First-principles data

Interstitial H (H(i)) in L10 iron palladium in P4/mmm was studied in DFT (r2SCAN), where its binding energy of a single interstitial H atom equals -0.22 eV, its ΔV_rel(H_i) equals 1.7 Å3, its difference in total cell magnetic moment (with minus without one interstitial H atom) equals -0.30 Bohr magnetons and its net magnetic moment reduction caused by one added H atom equals 0.30 Bohr magnetons.
Within DFT (r2SCAN), interstitial H (H(i)) in B2 iron rhodium is found to have a binding energy of a single interstitial H atom of -0.61 eV, a ΔV_rel(H_i) of 2.8 Å3, a difference in total cell magnetic moment (with minus without one interstitial H atom) of -0.82 Bohr magnetons and a net magnetic moment reduction caused by one added H atom of 0.82 Bohr magnetons.
Within DFT (r2SCAN), interstitial H (H(i)) in monoclinic vanadium diarsenide (VAs2) in C2/m is found to have a binding energy of a single interstitial H atom of -0.81 eV, a ΔV_rel(H_i) of 4.9 Å3 and a difference in total cell magnetic moment (with minus without one interstitial H atom) of 0.00 Bohr magnetons.
Interstitial H (H(i)) in orthorhombic beryllium silicon nitride was studied in DFT (r2SCAN) (remark: in a cell of 32 atoms), where its binding energy of a single interstitial H atom equals -3.55 eV and its ΔV_rel(H_i) equals 2.5 Å3.
Interstitial H in Ir9Zn5GaSi3 in P4mm was studied in DFT (r2SCAN), where its binding energy of a single interstitial H atom equals -0.70 eV, its ΔV_rel(H_i) equals 4.4 Å3 and its difference in total cell magnetic moment (with minus without one interstitial H atom) equals 0.00 Bohr magnetons.
Within r2SCAN+rVV10, interstitial H in BaSrBi6 in Fm-3m (remark: in a cell of 8 atoms) is found to have a binding energy of a single interstitial H atom of -0.74 eV and a ΔV_rel(H_i) of 7.0 Å3.
Interstitial H (H(i)) in cubic Cu3AuSn in P2_13 was studied in DFT (r2SCAN), where its binding energy of a single interstitial H atom equals 0.14 eV, its ΔV_rel(H_i) equals 2.5 Å3 and its difference in total cell magnetic moment (with minus without one interstitial H atom) equals 0.00 Bohr magnetons.
Interstitial H (H(i)) in tetragonal Nb8PdSi2Sb4 in I-42m was studied in DFT (r2SCAN), where its binding energy of a single interstitial H atom equals -0.34 eV, its ΔV_rel(H_i) equals 3.6 Å3 and its difference in total cell magnetic moment (with minus without one interstitial H atom) equals 0.00 Bohr magnetons.
Within DFT (r2SCAN), interstitial H (H(i)) in triclinic Hf7N8 in P-1 is found to have a binding energy of a single interstitial H atom of -0.78 eV, a ΔV_rel(H_i) of 1.5 Å3 and a difference in total cell magnetic moment (with minus without one interstitial H atom) of 0.00 Bohr magnetons.
Interstitial H (H(i)) in cubic ordered RhIn0.5Ga0.5 in Fm-3m was studied in DFT (r2SCAN), where its binding energy of a single interstitial H atom equals -0.80 eV, its ΔV_rel(H_i) equals 4.2 Å3 and its difference in total cell magnetic moment (with minus without one interstitial H atom) equals 0.00 Bohr magnetons.
Interstitial H (H(i)) in cubic magnesium stannide was studied in DFT (r2SCAN) (remark: may include the filling of a band), where its binding energy of a single interstitial H atom equals -1.17 eV.
Within DFT (r2SCAN), interstitial H (H(i)) in cubic TiMnFeCo in F-43m is found to have a binding energy of a single interstitial H atom of 0.20 eV, a ΔV_rel(H_i) of 3.5 Å3, a difference in total cell magnetic moment (with minus without one interstitial H atom) of 0.36 Bohr magnetons and a net magnetic moment reduction caused by one added H atom of -0.36 Bohr magnetons.
Interstitial H (H(i)) in hexagonal TbYB4 in P6/mmm was studied in r2SCAN+rVV10 (remark: in a cell of 18 atoms), where its binding energy of a single interstitial H atom equals -0.01 eV and its ΔV_rel(H_i) equals 1.7 Å3.
Within DFT (r2SCAN), interstitial H (H(i)) in tetragonal W3Mo3Ge2Si10 in P4mm is found to have a binding energy of a single interstitial H atom of -1.31 eV, a ΔV_rel(H_i) of 3.2 Å3 and a difference in total cell magnetic moment (with minus without one interstitial H atom) of 0.00 Bohr magnetons.
Interstitial H in Ta4W5Re3C8N4 in Imm2 was studied in DFT (r2SCAN), where its binding energy of a single interstitial H atom equals -1.12 eV, its ΔV_rel(H_i) equals 2.4 Å3 and its difference in total cell magnetic moment (with minus without one interstitial H atom) equals 0.00 Bohr magnetons.
Within DFT (r2SCAN), interstitial H (H(i)) in trigonal Sc3Mg8Al in P-3m1 is found to have a binding energy of a single interstitial H atom of 0.87 eV, a ΔV_rel(H_i) of 2.5 Å3 and a difference in total cell magnetic moment (with minus without one interstitial H atom) of -0.49 Bohr magnetons.